With transition-state theory on r²SCAN+rVV10, we obtain for the reaction CoCp2 → Co(C5H5)* + C5H5* (CoCp2 = bis(cyclopentadienyl)cobalt) at a full inhibitor layer of butanethiol (bound by BuSH → C4H9S* + ½ H2; 5.7 per nm²) on clean ruthenium (0001) surface (1.57 nm² supercell, gas pressure 10 Pa) (remark: not checked against measurements; from a constrained structure, not a true saddle; the final products' energy is unknown; the inhibitors move aside, over an unknown barrier; with estimated vibrations) a log10 of the net rate per site in s⁻¹, ignoring competing reactions (150 °C) of -51.1, a log10 of the net rate per site in s⁻¹, ignoring competing reactions (250 °C) of -41.6 and a log10 of the net rate per site in s⁻¹, ignoring competing reactions (350 °C) of -35.1.
Calculations on the reaction Ru(tmm)(CO)3 → Ru(tmm)(CO)2* + CO (Ru(tmm)(CO)3 = tricarbonyl(trimethylenemethane)ruthenium) at a full inhibitor layer of phenylphosphonic acid (bound by PhPO3H2 + OH* → PC6H6O3* + H2O; 3.4 per nm²) on amorphous SiO₂ with 4.1 OH/nm² (1.45 nm² supercell, gas pressure 10 Pa) with transition-state theory on optB88-vdW//r²SCAN+rVV10 (remark: not checked against measurements; from a constrained structure, not a true saddle; one patch of a glass that a learned potential made; the final products' energy is unknown; the slab has a lower form; with estimated vibrations) yield a log10 of the net rate per site in s⁻¹, ignoring competing reactions (150 °C) of -69.2, a log10 of the net rate per site in s⁻¹, ignoring competing reactions (250 °C) of -56.3 and a log10 of the net rate per site in s⁻¹, ignoring competing reactions (350 °C) of -47.5.
With transition-state theory on rev-vdW-DF2//r²SCAN+rVV10, we obtain for the reaction O-[C4H12NSi]* + Hf(OiPr)4 → O-Hf(OiPr)3* + [C4H12NSi]OiPr (Hf(OiPr)4 = tetraisopropoxohafnium) at a full inhibitor layer of bis(dimethylamino)dimethylsilane (bound by SiMe2(NMe2)2 + H* → SiC4H12N* + C2H7N; 1.7 per nm²) on amorphous HfO₂ with 6.7 OH/nm² (1.19 nm² supercell, gas pressure 10 Pa) (remark: not checked against measurements; crowded by its periodic images; one patch of a glass that a learned potential made; with estimated vibrations) a log10 of the net rate per site in s⁻¹, ignoring competing reactions (150 °C) of -20.2, a log10 of the net rate per site in s⁻¹, ignoring competing reactions (250 °C) of -17.2 and a log10 of the net rate per site in s⁻¹, ignoring competing reactions (350 °C) of -15.2.
Calculations on the reaction Si2Cl6 → Si(SiCl3)Cl2* + Cl* at a full inhibitor layer of (dimethylamino)trimethylsilane (bound by SiMe3(NMe2) → SiC5H14N* + ½ H2; 2.0 per nm²) on clean tungsten (110) surface (1.48 nm² supercell, gas pressure 10 Pa) with transition-state theory on r²SCAN+rVV10 (remark: not checked against measurements; from a constrained structure, not a true saddle; other bonds change too; the inhibitors move aside, over an unknown barrier; the top may be a constrained point on the way into the layer; with estimated vibrations) yield a log10 of the net rate per site in s⁻¹, ignoring competing reactions (250 °C) of -5.4, a log10 of the net rate per site in s⁻¹, ignoring competing reactions (400 °C) of -4.3 and a log10 of the net rate per site in s⁻¹, ignoring competing reactions (550 °C) of -3.5.
With transition-state theory on optB88-vdW//r²SCAN+rVV10, we obtain for the reaction [C6H5O]* + HfCl4 → Cl* + [C6H5O]HfCl3 at a full inhibitor layer of phenol (bound by phenol → C6H5O* + ½ H2; 4.7 per nm²) on clean copper (111) surface (1.48 nm² supercell, gas pressure 10 Pa) (remark: not checked against measurements; a lower path may exist; from a constrained structure, not a true saddle; the top may be a constrained point on the way into the layer; with estimated vibrations) a log10 of the net rate per site in s⁻¹, ignoring competing reactions (150 °C) of -6.2, a log10 of the net rate per site in s⁻¹, ignoring competing reactions (250 °C) of -4.9 and a log10 of the net rate per site in s⁻¹, ignoring competing reactions (350 °C) of -4.0.
With transition-state theory on optB88-vdW//r²SCAN+rVV10, we obtain for the reaction PH2(tBu) → PH(tBu)* + H* (PH2(tBu) = (tert-butyl)phosphine) on Ge(100)-(2×1), with one H on each dimer atom (1.28 nm² cell, gas at 10 Pa) (remark: r2SCAN+rVV10 missed its lab check on sticking probabilities; the product can fall back, so it assumes a further step that takes 1 s) a log10 of the net rate per site in s⁻¹, ignoring competing reactions (150 °C) of -8.5, a log10 of the net rate per site in s⁻¹, ignoring competing reactions (250 °C) of -9.4, a log10 of the net rate per site in s⁻¹, ignoring competing reactions (350 °C) of -10.0 and a log10 of the net rate per site in s⁻¹, ignoring competing reactions (450 °C) of -10.5.
With transition-state theory on r²SCAN+rVV10, we obtain for the reaction [C5H7O2]* + Mo(CO)6 → [C5H7O2]Mo(CO)5* + CO at a full inhibitor layer of acetylacetone (enol) (bound by Hacac → C5H7O2* + ½ H2; 3.4 per nm²) on bare TiN(100) slab (1.78 nm² supercell, gas pressure 10 Pa) (remark: not checked against measurements; from a constrained structure, not a true saddle; its electronic state is in doubt; the final products' energy is unknown; with estimated vibrations) a log10 of the net rate per site in s⁻¹, ignoring competing reactions (150 °C) of -45.1, a log10 of the net rate per site in s⁻¹, ignoring competing reactions (250 °C) of -36.9 and a log10 of the net rate per site in s⁻¹, ignoring competing reactions (350 °C) of -31.3.
With transition-state theory on HSE06-D3(BJ)//r²SCAN+rVV10, we obtain for the reaction O-H* + Ru(cymene)(chd) → O-Ru(cymene)(chd·H)* (Ru(cymene)(chd) = (1,3-cyclohexadiene)(p-cymene)ruthenium) on amorphous Ta2O5 with 4.7 OH per nm² (1.27 nm² cell, gas at 10 Pa) (remark: r2SCAN+rVV10 missed its lab check on sticking probabilities; a lower path may exist; one patch of a glass that a learned potential made; other bonds change too; the product can fall back, so it assumes a further step that takes 1 s; the slab has a lower form) a log10 of the net rate per site in s⁻¹, ignoring competing reactions (150 °C) of -7.9, a log10 of the net rate per site in s⁻¹, ignoring competing reactions (250 °C) of -6.9, a log10 of the net rate per site in s⁻¹, ignoring competing reactions (350 °C) of -8.1 and a log10 of the net rate per site in s⁻¹, ignoring competing reactions (450 °C) of -9.3.
Calculations on the reaction N-[C6H12BO2]* + Ru(EtCp)2 → N-Ru(EtCp)* + [C6H12BO2]EtCp (Ru(EtCp)2 = bis(ethylcyclopentadienyl)ruthenium) at a full inhibitor layer of pinacolborane (bound by HBpin + H* → BC6H12O2* + H2; 1.7 per nm²), less one molecule per cell, on amorphous Si3N4 with 4.3 NH2 and 4.3 NH per nm² (1.16 nm² cell, gas at 10 Pa) with transition-state theory on rev-vdW-DF2//r²SCAN+rVV10 (remark: not checked against measurements; from a constrained structure, not a true saddle; its edge-sharing tetrahedra may be unusually reactive; one patch of a glass that a learned potential made; the final products' energy is unknown; the slab has a lower form; with estimated vibrations) yield a log10 of the net rate per site in s⁻¹, ignoring competing reactions (150 °C) of -61.1, a log10 of the net rate per site in s⁻¹, ignoring competing reactions (250 °C) of -49.7 and a log10 of the net rate per site in s⁻¹, ignoring competing reactions (350 °C) of -42.0.
Calculations on the reaction MoO2Cl2 → MoOCl2* + O* at a full inhibitor layer of butanethiol (bound by BuSH → C4H9S* + ½ H2; 5.9 per nm²), less one molecule per cell, on clean molybdenum (110) surface (1.54 nm² supercell, gas pressure 10 Pa) with transition-state theory on r²SCAN+rVV10 (remark: not checked against measurements; from a constrained structure, not a true saddle; the adsorbed precursor is ionized, so this holds only at about one per cell; the top may be a constrained point on the way into the layer; with estimated vibrations) yield a log10 of the net rate per site in s⁻¹, ignoring competing reactions (250 °C) of 4.2, a log10 of the net rate per site in s⁻¹, ignoring competing reactions (400 °C) of 4.0 and a log10 of the net rate per site in s⁻¹, ignoring competing reactions (550 °C) of 3.4.
Calculations on the reaction O-H* + Ru(C6H6)(chd) → O-Ru(C6H6)(chd·H)* (Ru(C6H6)(chd) = (benzene)(1,3-cyclohexadiene)ruthenium) on amorphous Al₂O₃ with 7.2 OH/nm² (1.11 nm² supercell, gas pressure 10 Pa) with transition-state theory on ωB97M-V//r²SCAN+rVV10 (remark: r2SCAN+rVV10 missed its lab check on sticking probabilities; a lower path may exist; includes a surface proton's move; one patch of a glass that a learned potential made; other bonds change too; the product can fall back, so it assumes a further step that takes 1 s; the slab has a lower form) yield a log10 of the net rate per site in s⁻¹, ignoring competing reactions (150 °C) of -2.4, a log10 of the net rate per site in s⁻¹, ignoring competing reactions (250 °C) of -4.9, a log10 of the net rate per site in s⁻¹, ignoring competing reactions (350 °C) of -6.6 and a log10 of the net rate per site in s⁻¹, ignoring competing reactions (450 °C) of -7.8.
Calculations on the reaction MoCl5 → MoCl4* + Cl* at a full inhibitor layer of butylphosphonic acid (bound by BuPO3H2 → PC4H10O3* + ½ H2; 5.2 per nm²) on bare c-TaN(100) (distorted) (1.54 nm² supercell, gas pressure 10 Pa) with transition-state theory on rev-vdW-DF2//r²SCAN+rVV10 (remark: not checked against measurements; a structure isn't fully relaxed; each molecule is taken to wait as the bound ion; from a constrained structure, not a true saddle; its electronic state is in doubt; the adsorbed precursor is ionized, so this holds only at about one per cell; the final products' energy is unknown; the ideal slab's distortion is peculiar to this cell; with estimated vibrations) yield a log10 of the net rate per site in s⁻¹, ignoring competing reactions (250 °C) of -46.4, a log10 of the net rate per site in s⁻¹, ignoring competing reactions (400 °C) of -35.7 and a log10 of the net rate per site in s⁻¹, ignoring competing reactions (550 °C) of -29.6.
Calculations on the reaction MoO2Cl2 → MoO2Cl* + Cl* at a full inhibitor layer of 3-hexyne (bound by hexyne + H* → C6H11*; 2.8 per nm²), less one molecule per cell, on Co native oxide surface model: wurtzite CoO(0001), 5.7 OH/nm², all bridging (1.40 nm² supercell, gas pressure 10 Pa) with transition-state theory on r²SCAN+rVV10 (remark: not checked against measurements; a lower path may exist; a surface atom is drawn up, over an unknown barrier; from a constrained structure, not a true saddle; the rate leaves out the wait in a deeper state, so may be far too fast; the reference layer relaxed to a lower form; the top may be a constrained point on the way into the layer; with estimated vibrations) yield a log10 of the net rate per site in s⁻¹, ignoring competing reactions (250 °C) of -7.1, a log10 of the net rate per site in s⁻¹, ignoring competing reactions (400 °C) of -2.5 and a log10 of the net rate per site in s⁻¹, ignoring competing reactions (550 °C) of -0.5.
Calculations on the reaction O-[C6H11]* + Ru(EtCp)2 → O-Ru(EtCp)* + [C6H11]EtCp (Ru(EtCp)2 = bis(ethylcyclopentadienyl)ruthenium) at a full inhibitor layer of 3-hexyne (bound by hexyne + H* → C6H11*; 2.7 per nm²), less one molecule per cell, on amorphous MoO₃ with an OH density of 4.1 nm⁻², as a model of native Mo oxide (1.46 nm² supercell, gas pressure 10 Pa) with transition-state theory on r²SCAN+rVV10 (remark: not checked against measurements; one patch of a glass that a learned potential made; with estimated vibrations) yield a log10 of the net rate per site in s⁻¹, ignoring competing reactions (150 °C) of -34.6, a log10 of the net rate per site in s⁻¹, ignoring competing reactions (250 °C) of -28.2 and a log10 of the net rate per site in s⁻¹, ignoring competing reactions (350 °C) of -23.8.
Calculations on the reaction Hf(NMe2)4 → C8H23HfN4* + H* (by C-H scission; Hf(NMe2)4 = tetrakis(dimethylamido)hafnium) at a full inhibitor layer of (dimethylamino)trimethylsilane (bound by SiMe3(NMe2) → SiC4H12N* + CH3*; 1.1 per nm²) on bare WC(0001), W termination (0.88 nm² supercell, gas pressure 10 Pa) with transition-state theory on r²SCAN+rVV10 (remark: not checked against measurements; assumes that the H is carried off; from a constrained structure, not a true saddle; other bonds change too; with estimated vibrations) yield a log10 of the net rate per site in s⁻¹, ignoring competing reactions (150 °C) of -1.5, a log10 of the net rate per site in s⁻¹, ignoring competing reactions (250 °C) of -2.6 and a log10 of the net rate per site in s⁻¹, ignoring competing reactions (350 °C) of -3.3.
With transition-state theory on r²SCAN+rVV10, we obtain for the reaction Ru(acac)(CO)2* + H2 → RuH(CO)2* + Hacac on hydroxylated monoclinic ZrO2(-111), with 4.5 bridging OH per nm², carrying the product of Ru(acac)2(CO)2 → Ru(acac)(CO)2* + acac* (1.33 nm² cell, gas at 10 Pa) (remark: not checked against measurements; a higher saddle may lie on the way; the precursor's own reaction is doubtful) a log10 of the net rate per site in s⁻¹, ignoring competing reactions (150 °C) of -13.3, a log10 of the net rate per site in s⁻¹, ignoring competing reactions (250 °C) of -10.1, a log10 of the net rate per site in s⁻¹, ignoring competing reactions (350 °C) of -8.0 and a log10 of the net rate per site in s⁻¹, ignoring competing reactions (450 °C) of -6.5.
With transition-state theory on optB88-vdW//r²SCAN+rVV10, we obtain for the reaction O-H* + HfCl4 → O-HfCl3* + HCl at a full inhibitor layer of (dimethylamino)trimethylsilane (bound by SiMe3(NMe2) + H* → SiC3H9* + C2H7N; 2.8 per nm²) on wurtzite ZnO(0001) surface hydroxylated with 5.6 OH/nm² at bridging sites (1.44 nm² supercell, gas pressure 10 Pa) (remark: not checked against measurements; a surface atom is drawn up, over an unknown barrier; from a constrained structure, not a true saddle; other bonds change too; the polar slab has an unscreened field; the top may be a constrained point on the way into the layer; with estimated vibrations) a log10 of the net rate per site in s⁻¹, ignoring competing reactions (150 °C) of -5.0, a log10 of the net rate per site in s⁻¹, ignoring competing reactions (250 °C) of -4.2 and a log10 of the net rate per site in s⁻¹, ignoring competing reactions (350 °C) of -3.6.
With transition-state theory on rev-vdW-DF2//r²SCAN+rVV10, we obtain for the reaction Si-H* + RuCp2 → Si-Ru(C5H5)* + CpH (with further changes of bonds; RuCp2 = bis(cyclopentadienyl)ruthenium) on Si(100)-(2×1) with one Si–OH and one Si–H per dimer and all Si–OH sites along the same edge of the row (1.18 nm² supercell, gas pressure 10 Pa) (remark: this method missed its lab check on sticking probabilities; other bonds change too) a log10 of the net rate per site in s⁻¹, ignoring competing reactions (150 °C) of -17.6, a log10 of the net rate per site in s⁻¹, ignoring competing reactions (250 °C) of -14.1, a log10 of the net rate per site in s⁻¹, ignoring competing reactions (350 °C) of -11.7 and a log10 of the net rate per site in s⁻¹, ignoring competing reactions (450 °C) of -9.9.
Calculations on the reaction O-H* + Ru(EtCp)2 → O-Ru(EtCp)* + EtCpH (Ru(EtCp)2 = bis(ethylcyclopentadienyl)ruthenium) at a full inhibitor layer of butanethiol (bound by BuSH + OH* → C4H9S* + H2O; 3.8 per nm²), less one molecule per cell, on disordered RuO2 layer on Ru(0001), with 3.8 OH per nm² (a model of ruthenium's native oxide) (1.57 nm² cell, gas at 10 Pa) with transition-state theory on r²SCAN+rVV10 (remark: not checked against measurements; a spectator ligand has slipped on or left its metal; an unconfirmed saddle; its electronic state is in doubt; one patch of a glass that a learned potential made; the reference layer relaxed to a lower form; with estimated vibrations) yield a log10 of the net rate per site in s⁻¹, ignoring competing reactions (150 °C) of -35.1, a log10 of the net rate per site in s⁻¹, ignoring competing reactions (250 °C) of -28.7 and a log10 of the net rate per site in s⁻¹, ignoring competing reactions (350 °C) of -24.4.
Calculations on the reaction Ru(cymene)(chd) → C16H21Ru* + H* (by C-H scission, and then H2O leaves to the gas, taking the surface's OH with it; Ru(cymene)(chd) = (1,3-cyclohexadiene)(p-cymene)ruthenium) on Cu₂O(100) slab with 5.6 bridge-bonded OH per nm² (native Cu oxide model) (1.43 nm² supercell, gas pressure 10 Pa) with transition-state theory on optB88-vdW//r²SCAN+rVV10 (remark: r2SCAN+rVV10 missed its lab check on sticking probabilities; a lower path may exist; an upper limit; crowded by its periodic images) yield a log10 of the net rate per site in s⁻¹, ignoring competing reactions (150 °C) of -5.0, a log10 of the net rate per site in s⁻¹, ignoring competing reactions (250 °C) of -3.8, a log10 of the net rate per site in s⁻¹, ignoring competing reactions (350 °C) of -3.5 and a log10 of the net rate per site in s⁻¹, ignoring competing reactions (450 °C) of -3.2.